First-principles data

Within BEEF-vdW on rescaled rev-vdW-DF2 geometries, one In-for-Si substitution 2.7 Å deep in IrSi(011) with Si termination (shortest axis b, longest axis c) (remark: the same calculation in rev-vdW-DF2 missed its lab check on pure metals) is found to have a substitution energy (In taken from gaseous InH3 minus 3/2 H2, Si returned to solid Si) of -0.05 eV. SiHI2_ads → SiHI_ads + I_ads on silicon-terminated TiSi2(111) with the C54 structure was studied in harmonic transition-state theory on optB88-vdW//rev-vdW-DF2 (remark: the same calculation in rev-vdW-DF2 missed its lab check on barriers), where its log10 of the forward rate constant in s⁻¹ (200 °C) equals 11.7, its log10 of the forward rate constant in s⁻¹ (300 °C) equals 11.8, its log10 of the forward rate constant in s⁻¹ (400 °C) equals 11.9 and its log10 of the backward rate constant in s⁻¹ (300 °C, per site at unit coverages) equals 9.8. ZnO (zinc oxide) (space group P63mc, no. 186) (WZ, (11-22)[11-2-3] shear loading, other σ_ij = 0) was studied in RPBE (remark: the same calculation in r2SCAN missed its lab check), where its ideal shear strength (first peak of the true stress) equals 6.33 GPa. Within PBEsol ΔSCF on r2SCAN+rVV10 geometries, a surface O atom (bonded to H and Si, and to Hf of the adsorbate; donating an H bond to O; level with the adsorbate-free surface's top heavy atom) beside the adsorbed product of the step O-HfCl3* + H2S → O-HfCl2(SH)* + HCl (earlier: HfCl4 binds at O-H and loses Cl as HCl) on α-cristobalite SiO2(101) surface with 4.9 single silanol groups per nm² (areal coverage of 0.61 per square nanometer) (remark: its lab check passed, but had no case like this; the product may have lower forms) is found to have a core-level O 1s binding energy (from the vacuum level of the adsorbate-free surface, calibrated to one measured line) of 539.34 eV and a core-level O 1s binding-energy shift (relative to the substrate's own line) of 1.39 eV. A platinum interstitial (Pt_i) in zinc-blende Ge0.5Si0.5 (μ_i = μ_i(pure element) for every species) was studied in rev-vdW-DF2 with HSE06 band edges (remark: a lower state may be missing; not checked against measurements), where its formation energy with Fermi level in mid gap equals 1.55 eV and its most stable charge with Fermi level in mid gap equals 0.00 e. Within B2GP-PLYP-D3(BJ)//ωB97X-D3(BJ), the dissociation of SiF2(SH) into SiF(SH) and F in the gas phase (remark: not checked against measurements) is found to have a bond dissociation energy at 0 K of 4.64 eV. Within BEEF-vdW on rescaled rev-vdW-DF2 geometries, Zn in place of one Rh atom 2.3 Å below the Al/Rh-terminated RhAl(110) surface (remark: the same calculation in rev-vdW-DF2 missed its lab check on pure metals) is found to have a substitution energy (Zn taken from solid Zn, Rh returned to solid Rh) of 2.06 eV and a segregation energy (from the like site 4.3 Å deep, negative if this site is favored) of -0.56 eV. Within ωB97M-V/C-PCM//B3LYP-D4, the hydrolytic cleavage of the Si-C bond in aqueous Si(OSiH3)(OH)2-CH3 (a cluster representing a low-k OSG dielectric) (3 further explicit waters, in pure water, a second alternative to the lowest path found, dissociative path) (remark: this method missed its lab check; rough, as a constrained structure stands in for a saddle) is found to have a Gibbs energy barrier at 25 °C (largest rise from the reactants or any minimum reached first) of 219.3 kJ/mol. a free pair of neutral iodine and rhenium atoms (lowest-energy electronic solution found, head-on encounter, energy as E_CM) was studied in scalar-relativistic MP2 (remark: not checked against measurements; lacks spin-orbit coupling, which matters here), where its distance of closest approach (at 1 eV) equals 2.062 Å, its distance of closest approach (at 3 eV) equals 1.967 Å, its distance of closest approach (at 10 eV) equals 1.790 Å, its distance of closest approach (at 30 eV) equals 1.565 Å and its distance of closest approach (at 100 eV) equals 1.279 Å. The band of the Ge-H stretch of GeH bonded to three Ge (one mode per cell) at the reacting site before the step Ge-H* + SiMe3(NMe2) → Ge-SiMe3* + HNMe2 on H–Ge(100)(2×1) with one Ge–H bond per dimer atom (supercell cross-section 1.3 nm²) was studied in rev-vdW-DF2 (remark: not checked against measurements), where its infrared intensity (per cell, field normal to the surface) equals 24 km/mol. the dissociation of MoSF2 into MoSF and F in the gas phase was studied in ωB97M-V//ωB97X-D3(BJ) (remark: not checked against measurements), where its bond dissociation energy at 0 K equals 5.32 eV. Within PBEsol ΔSCF on r2SCAN+rVV10 geometries, a surface Mo atom (bonded to 10 Mo, and to Cl and Si of the adsorbate; 0.2 Å above the adsorbate-free surface's top heavy atom; one of 2 alike) beside reacted SiCl4 (split into ClSi (on Mo) and 3 × Cl (on Mo)) on bare Mo(110) (coverage 0.89 per nm²) (remark: its lab check passed, but had no case like this; other products may be lower) is found to have a core-level Mo 3d5/2 binding energy (from the Fermi level, calibrated to one measured line) of 227.80 eV and a core-level Mo 3d5/2 binding-energy shift (relative to the substrate's own line) of -0.10 eV. F_i diffusion in anatase TiO2 (path: the lowest for long-range travel within one plane, charge +1) was studied in r²SCAN (remark: not checked against measurements), where its migration barrier equals 2.57 eV. An indium–carbon defect pair (In_Si–C_Si) in Si-I (charge -1, C3v symmetry, atom: the defect's C, with 3 Si and 1 In as neighbours) was studied in r²SCAN, where its single-atom (Einstein) wavenumber (stiffest axis, with all other atoms held) equals 615 cm-1, its single-atom (Einstein) wavenumber (middle axis, with all other atoms held) equals 610 cm-1 and its single-atom (Einstein) wavenumber (softest axis, with all other atoms held) equals 497 cm-1. Within HSE, Ca on Hf's site in monoclinic HfO2 (space group P21/c) (charge -2) is found to have a distance from Ca to O (the nearest O) of 2.18 Å, a stretching force constant between Ca and O (the nearest O) of 5.3 eV/Å², a distance from Ca to O (the 2nd nearest O) of 2.19 Å, a stretching force constant between Ca and O (the 2nd nearest O) of 4.9 eV/Å², a distance from Ca to O (the 3rd nearest O) of 2.25 Å and a stretching force constant between Ca and O (the 3rd nearest O) of 3.8 eV/Å². The reaction Ga(hfac)* + Hhfac(g) → Ga(hfac)2* + H* (on O) at a top Ga atom (originally bonded to 3 O) on bare (010) surface of β-Ga2O3 (1.37 nm^2 surface supercell) was studied in ωB97M-V//r2SCAN+rVV10 (remark: not checked against measurements; a state may be metastable; crowded by its periodic images; the surface is metastable, as it has a lower form), where its reaction energy of the ligand's uptake equals -2.63 eV. Within HSE06 on r2SCAN+rVV10 geometries, Mg-substituted ZnO in the layered hexagonal phase, kept flat, with Mg at 33.3% cation-site occupancy (ε_xx = ε_yy = +3% referred to the wurtzite phase's (0001) plane, one SQS realization, Zn32Mg16O48) (remark: not checked against measurements) is found to have an energy relative to the wurtzite film of 91.6 meV per formula unit. the aqueous cleavage of the Al-O bond of Al(OH)2(H2O)-OAl(OH)2(H2O) (a cluster model of Al2O3) by HBr (3 further explicit waters, etchant at 1 mol/L, its parts already together, direct path with no adduct) was studied in PBE0-D3(BJ)/SMD//B3LYP-D4 (remark: this method missed its lab check; includes the metal's uptake of water; the metal may hold too few waters; forms with a further bridge, which can be much lower, were left out), where its Gibbs energy of the reactant complex relative to the separated reactants (25 °C) equals -31.6 kJ/mol, its Gibbs energy of the transition state relative to the separated reactants (Al-Br forms and Al-O breaks, 25 °C) equals 22.2 kJ/mol and its Gibbs energy of the product complex relative to the separated reactants (25 °C) equals -5.8 kJ/mol. Within r2SCAN+rVV10, the reaction Si2H6(g) → SiH3* + SiH3* (dissociative adsorption) at the two atoms of one dimer (bare Si and bare Si) on Si0.75Ge0.25(001) 2×1 surface with spectator H adatoms away from the reaction site (periodic surface cell, 2.41 nm²) (remark: one random arrangement of the alloy) is found to have a length of the new Si-Si bond in the product (shorter of two) of 2.34 Å and a length of the new Si-Si bond in the product (longer of two) of 2.34 Å. C on Al's site next to a vacancy of O in alpha-Al2O3 (space group R-3c) (charge +1, C1 symmetry, local vibrational mode: the highest of 2, mainly a stretch of O-C) was studied in r²SCAN (remark: its lab check passed, but had no case like this), where its isotope shift of the harmonic wavenumber (¹³C in place of ¹²C at the defect's C) equals -26.8 cm-1 and its isotope shift of the harmonic wavenumber (¹⁸O in place of ¹⁶O at an O 1.33 Å from the defect's C) equals -19.7 cm-1. Within PBE0-D3(BJ)//ωB97X-D3(BJ), the gas-phase dissociative electron attachment e⁻ + SiCl3(dmp) → SiCl3 + dmp⁻ (dmp: 3-dimethylaminopropyl) (remark: not checked against measurements) is found to have a thermochemical threshold energy at 0 K of 3.89 eV. Within HSE06 on r2SCAN+rVV10 geometries, wurtzite GaN doped with 8.33% La on the cation sites (fully relaxed, one Ga44La4N48 SQS, uniform switching through the layered hexagonal (P6_3/mmc) structure) (remark: not checked against measurements) is found to have a switching barrier of 434.7 meV per formula unit. Within rev-vdW-DF2, the reaction TiBr3* → TiBr2* + Br* on Al-terminated Al3Ti(110) (remark: this method missed its lab check; the program warned about an electronic state; no saddle was found on the path) is found to have an energy of the proposed path's top above the adsorbed reactant of 0.27 eV. Within RPBE//r2SCAN+rVV10, the reaction NH2* → NH* + H* (decomposition of an adsorbed fragment; the group's H moves to a surface Si atom that is two bonds from its site) at two neighbouring atoms of a step's edge (Si-NH2 and bare Si) on otherwise hydrogen-terminated 4H-SiC(000-1) surface with steps one bilayer high (periodic surface cell, 2.62 nm²) (remark: not checked against measurements) is found to have a reaction energy of 0.97 eV. Within r²SCAN, cleavage on the (210) plane of Cu (space group Fm-3m) (cut between atomic planes 0.80 Å apart) is found to have a rigid separation energy (at a rigid opening of 0.15 Å) of 0.099 J/m², a rigid separation energy (at a rigid opening of 0.3 Å) of 0.337 J/m², a rigid separation energy (at a rigid opening of 0.45 Å) of 0.646 J/m², a rigid separation energy (at a rigid opening of 0.6 Å) of 0.983 J/m², a rigid separation energy (at a rigid opening of 0.8 Å) of 1.432 J/m² and a rigid separation energy (at a rigid opening of 1.05 Å) of 1.952 J/m². Within a mean-field microkinetic model on r2SCAN+rVV10//rev-vdW-DF2 (worse than guessing on published processes), thermal ALD of Ir on Ir(111) from Ir(C2H4)2(acac), then NH3, then H2 (doses: 10 Pa for 2 s then 100 Pa for 10 s then 100 Pa for 10 s, with 5 s purges, acac: acetylacetonate) (remark: this model missed its lab check; the model has no sink for the precursor's carbon, so any that stays limits growth; self-limited growth) is found to have a net Ir growth per cycle (200 °C) of 0.94 atoms/nm², a net Ir growth per cycle (300 °C) of 1.5 atoms/nm² and a net Ir growth per cycle (400 °C) of 1.8 atoms/nm². Within HSE06-D3(BJ)//r2SCAN+rVV10, the ligand transfer O* + BBr3 → O-BBr2* + Br*, which hands Br to a top Mo atom (originally bonded to 6 O) on bare α-MoO3(010) (1.29 nm² cell) (remark: not checked against measurements; its electronic state is in doubt; the slab may be too thin) is found to have an adsorption energy before reaction (negative if bound) of -0.36 eV. An O atom (neighbours Zn at 2.02 Å (which has 4 O), In at 2.13 Å (5 O), In at 2.14 Å (6 O), In at 2.27 Å (6 O)) in non-crystalline InGaZnO4 (defect-free, melt-quenched sample 2) was studied in LAK ΔSCF on r2SCAN geometries (remark: not checked against measurements; a learned potential made the glass), where its core-level O 1s binding-energy shift (relative to its element's mean in the defect-free film) equals 0.23 eV. SiH3SiH2(a) → SiH3(a) + SiH2(a) on the ruthenium (0001) surface was studied in harmonic transition-state theory on RPBE//rev-vdW-DF2 (remark: an adsorbate has partly split), where its log10 of the forward rate constant in s⁻¹ (200 °C) equals 9.3, its log10 of the forward rate constant in s⁻¹ (300 °C) equals 9.9 and its log10 of the forward rate constant in s⁻¹ (400 °C) equals 10.3. Within rev-vdW-DF2, adsorbed IrCl(CO)3 on Al/Ir-terminated IrAl(110) (remark: some starts fell apart, so it may be short-lived) is found to have a shortest bond from adsorbate Ir to surface Al of 2.59 Å, a shortest bond from adsorbate Ir to surface Ir of 2.80 Å, a shortest bond from adsorbate C to surface Ir of 2.00 Å, a shortest bond from adsorbate C to surface Al of 2.38 Å, a shortest bond from adsorbate O to surface Al of 2.03 Å and a shortest bond from adsorbate Cl to surface Ir of 2.51 Å. The oxygen self-interstitial (O_i) in cubic Y2O3 (space group Ia-3, no. 206) (global-minimum configuration found for each charge state) was studied in r²SCAN (remark: not checked against measurements), where its relaxation volume (charge +1, Fermi level at the valence band top) equals 8.6 Å³ and its relaxation volume (charge +1, Fermi level at the conduction band bottom) equals 13.0 Å³. Sc on C's site in C (space group Fd-3m) (charge -1, no free-carrier scattering, 1e20 defects/cm³) was studied in HSE06 (partly with r2SCAN force constants) + T-matrix and Boltzmann transport (remark: the same calculation in r2SCAN missed its lab check on dopants that give free carriers; from a small supercell, whose images affect the defect strongly), where its mean phonon-defect scattering rate (4 THz) equals 84 ns⁻¹, its mean phonon-defect scattering rate (6 THz) equals 52 ns⁻¹, its mean phonon-defect scattering rate (8 THz) equals 34 ns⁻¹, its mean phonon-defect scattering rate (12 THz) equals 86 ns⁻¹, its mean phonon-defect scattering rate (16 THz) equals 190 ns⁻¹ and its mean phonon-defect scattering rate (24 THz) equals 130 ns⁻¹.